Simulation summary

* ordered Cd0.5Zn0.5S (space group #8): DFT (PBEsol) ΔEf -0.7 eV/atom
* Sc5SbSe4Te5 (space group #8): DFT-LDA mean bond length between the Sc site and its 6 nearest neighbours 2.792 Å
* TaMnGa2 (space group #65): PET-OMat-S (machine-learned potential) minimum optical phonon frequency ω_min at the Γ point (imaginary modes negative) 81.36 cm-1
* MgEu4Ni (space group F-43m): PBE+U ΔEf -0.1 eV/atom
* SbNbO4 (space group #14), initial space group P21/c: DFT (PBEsol) εs 37
* NdCoB2 (space group #31): DFT (PBE) mean atomic volume 13 Å3/atom
* cubic lithium bismuthide (space group #225): r²SCANh computed energy band gap 1.1 eV [experimental value: band gap = 0.7 eV (thermal gap)]
* ordered SnS0.5Se0.5 (space group #31), uniaxially strained by -1% along [001]: rev-vdW-DF2 (remark: doubtful) average electron effective mass 0.23 m0
* TaWCo6 (space group P-6m2), -3.6% biaxial strain in the (11-20) plane: RPBE mean density of states in a window of roughly ±0.2 eV centred on EF 0.909 states/eV per atom
* Cd2AsCl (space group #156), biaxially strained by +1.2% in the (0001) plane: DFT (PBE) unit cell dimension a 4.546 Å, length of lattice vector c 6.958 Å, D_calc 4.470 g cm⁻³, avg. NN distance rNN 2.654 Å, distance from arsenic to the closest atom in its first coordination shell 2.571 Å, longest center-to-vertex distance in the As coordination polyhedron 2.633 Å
* SnSe2 (tin(IV) selenide) (space group #227): PET-OMat-S (machine-learned potential) (remark: without LO-TO splitting) highest phonon wavenumber at q = 0 (without LO–TO splitting) 220 cm-1
* Ga2NP (space group #156), under an applied pressure of 2.5 GPa: PBE+D3(BJ) computed energy band gap 0.0 eV
* Ni2PbBi (space group #38): DFT (PBE) unit cell dimension a 4.074 Å, lattice parameter b 3.666 Å, length of lattice vector c 10.10 Å
* WMoRu6 (space group P-6m2): MACE-MPA-0 (machine-learned potential) elastic modulus C44 138.4 GPa, νH 0.285, longitudinal wave speed cL in a polycrystal 6.514 km/s, aggregate shear-wave velocity VS 3.569 km/s, ΘD (elastic) 486.0 K
* CoAl2 (space group #164): DFT (PBE) net magnetization 0.1 Bohr magnetons per atom
* Mg2CdZnO4 (space group #12): DFT (PBEsol) computed energy band gap 0.7 eV